First-principles data

Zn2Al3SiAsTe7 (Pm), gap: HSE06, wavelength: 193, thickness: 500 / an independent-particle absorption spectrum (r²SCAN, shifted to HSE06's gap) / theoretical height of the onset of absorption above the band gap 0.47 eV / refractive index at 193 nm 1.66 / birefringence at 193 nm 0.021
triclinic Co2Pd3O9 (P-1) / r²SCAN / formation energy -0.72 eV per atom
YCuTe2 (P3m1), temperature: 300 / Boltzmann equation in PET-MAD, on a structure that the potential relaxed and DFT didn't / share of the lattice thermal conductivity that is tunnelling between modes at 300 K by the Boltzmann equation in a learned potential 2.13 % / share of the heat-carrying phonons' scattering that is by four-phonon collisions at 300 K by the Boltzmann equation in a learned potential 10.7 % / free path beyond which half of the heat is carried at 300 K by the Boltzmann equation in a learned potential 47.9 nm / lattice thermal conductivity along a at 300 K by the Boltzmann equation in a learned potential 4.33 W/(m K) / lattice thermal conductivity along b at 300 K by the Boltzmann equation in a learned potential 4.33 W/(m K) / lattice thermal conductivity along c at 300 K by the Boltzmann equation in a learned potential 3.08 W/(m K)
PtGeTe (P213), temperature: 300, bands: hse06, carriers: holes, doping: 19 / phonons at Γ and the response to a field (r²SCAN+rVV10) / static permittivity, as AMSET was given it 32.0 / polar phonon's effective energy 24 meV
Th3Ni3Sb4 (I-43d) / r²SCAN / static dielectric constant 32.5
VO (P63/mmc) / HSE06 / largest atomic moment 2.10 μB / magnetisation 0.00 T
monoclinic Ac2Be2O5 (C2/c) / r²SCAN / static dielectric constant 33.5
monoclinic Ca2VO4 (P2_1/c) / r²SCAN+U / formation energy -3.00 eV per atom
orthorhombic TaW3 (Immm) / r²SCAN / magnetic moment 0.00 μB per atom
hexagonal thallium hexafluorosilicate (Tl2SiF6) (P6_3mc), (11-20)-oriented surface / r²SCAN+rVV10 / surface energy 0.29 J/m²
cubic Cd3Si6As8 (P4_332), (111)-oriented surface / r²SCAN+rVV10 (remark: may be polar) / surface energy 0.79 J/m²
tetragonal NaPb4LaSe6 (I4_1/amd) / r²SCAN / formation energy -1.12 eV per atom